At the r2SCAN ΔSCF on r2SCAN+rVV10 geometries level, a C atom (in C5HF6O2; bonded to 3 F and C; one of 2 alike) of reacted hexafluoroacetylacetone (enol) (split into C5HF6O2 (on Al) and H (on O)) on bare α-Al2O3 (0001) substrate (surface coverage 0.73 nm⁻²) (remark: not checked against measurements; other products may be lower) shows an initial-state part of the C 1s shift (relative to C bonded to 3 F and C in gaseous Hhfac, a mean over 2 such atoms) of 0.03 eV.

According to r2SCAN ΔSCF on r2SCAN+rVV10 geometries, a C atom (bonded to 2 O and C) of intact adsorbed acetic acid on clean Cu2O(111) (surface coverage 0.81 nm⁻²) (remark: not checked against measurements; another termination may be more stable; the surface is metastable, as it has a lower form; includes a rearrangement of the slab) has an initial-state part of the C 1s shift (relative to C bonded to 2 O and C in gaseous AcOH) of 1.46 eV.

At the r2SCAN ΔSCF on r2SCAN+rVV10 geometries level, a C atom (in C2CoNO3; bonded to O and Co; one of 2 alike) of the adsorbed product of the step Co(CO)3(NO) → Co(CO)2(NO)* + CO on monoclinic HfO2(-111) hydroxylated to 2.3 bridged and 2.3 terminal OH groups/nm² (surface coverage 0.76 nm⁻²) (remark: not checked against measurements; the product may have lower forms) shows an initial-state part of the C 1s shift (relative to C bonded to O and Co in gaseous Co(CO)3(NO)) of -0.56 eV.

According to r2SCAN ΔSCF on r2SCAN+rVV10 geometries, a C atom (in C3H7AlO; bonded to 3 H and C; one of 2 alike) of the adsorbed product of the step O-H* + O-AlMe(OiPr)* → (O)2Al(OiPr)* + CH4 (earlier: AlMe2(OiPr) monomer binds at O-H and loses Me as CH4) on La2O3(0001) (hexagonal, hydroxylated, 10.0 OH/nm²) (surface coverage 0.83 nm⁻²) (remark: not checked against measurements; one of several forms of this termination; the surface is metastable, as it has a lower form; the product may have lower forms) has an initial-state part of the C 1s shift (relative to C bonded to 3 H and C in gaseous AlMe2(OiPr)) of -0.26 eV.

According to r2SCAN ΔSCF on r2SCAN+rVV10 geometries, a C atom (bonded to 2 C and O) of intact adsorbed phenol on bare (100)-oriented silicon surface with asymmetric dimers in a primitive (2×2) pattern (surface coverage 0.85 nm⁻²) (remark: not checked against measurements) has an initial-state part of the C 1s shift (relative to C bonded to O and 2 C in gaseous phenol) of 0.79 eV.

At the r2SCAN ΔSCF on r2SCAN+rVV10 geometries level, a C atom (in C4H11NSi; bonded to 3 H and C; one of 2 alike) of reacted SiH3(NEt2) (split into C4H11NSi (on Ir and O), OH (with O from the slab, with no bond to the surface) and H (on Ir)) on Ir(111)-(2×2)-O (θ = 1/4, fcc sites) (surface coverage 0.98 nm⁻²) (remark: not checked against measurements; other products may be lower) shows an initial-state part of the C 1s shift (relative to C bonded to 3 H and C in gaseous SiH3(NEt2), after adding the adsorbate-free surface's work function) of 1.29 eV.

At the r2SCAN ΔSCF on r2SCAN+rVV10 geometries level, a C atom (bonded to H, 2 C and Hf; one of 10 alike) of intact adsorbed HfCp2Cl2 on Mo(110), with half a layer of O in threefold hollows (2×1) (coverage 0.89 per nm²) (remark: not checked against measurements) shows an initial-state part of the C 1s shift (relative to C bonded to H, 2 C and Hf in gaseous HfCp2Cl2, after adding the adsorbate-free surface's work function) of 1.22 eV.

At the r2SCAN ΔSCF on r2SCAN+rVV10 geometries level, a C atom (bonded to 3 H and C; one of 4 alike) of intact adsorbed (di-sec-butylamino)silane on clean Cu(111) surface (surface coverage 1.14 nm⁻²) (remark: not checked against measurements) shows an initial-state part of the C 1s shift (relative to C bonded to 3 H and C in gaseous SiH3(NsBu2), a mean over 4 such atoms, after adding the adsorbate-free surface's work function) of 1.12 eV.

According to r2SCAN ΔSCF on r2SCAN+rVV10 geometries, a C atom (in C10H28GeO2SbSi2; bonded to 2 H, O and C; one of 2 alike) of the adsorbed product of the step O-Ge(OEt)3* + Sb(SiMe3)3 → O-Ge(OEt)2(Sb(SiMe3)2)* + SiMe3(OEt) (earlier: Ge(OEt)4 binds at O-H and loses OEt as EtOH) on α-cristobalite SiO2(101) with 4.9 single silanols per nm² (coverage 0.61 per nm²) (remark: not checked against measurements; the product may have lower forms) has an initial-state part of the C 1s shift (relative to C bonded to 2 H, O and C in gaseous Ge(OEt)4) of 0.90 eV.

According to r2SCAN ΔSCF on r2SCAN+rVV10 geometries, a C atom (bonded to O and Co) of intact adsorbed CoCp(CO)2 on bare monoclinic-phase ZrO2 (-111) substrate (surface coverage 0.75 nm⁻²) (remark: not checked against measurements) has an initial-state part of the C 1s shift (relative to C bonded to O and Co in gaseous CoCp(CO)2) of 0.29 eV.

At the r2SCAN ΔSCF on r2SCAN+rVV10 geometries level, a C atom (in C4H12NSi; bonded to 3 H and N; one of 2 alike) of the adsorbed product of the step SiMe2(NMe2)2 → SiMe2(NMe2)* + NMe2* on clean TiN(100) (surface coverage 0.86 nm⁻²) (remark: not checked against measurements; the product may have lower forms) shows an initial-state part of the C 1s shift (relative to C bonded to 3 H and N in gaseous SiMe2(NMe2)2, after adding the adsorbate-free surface's work function) of 0.12 eV.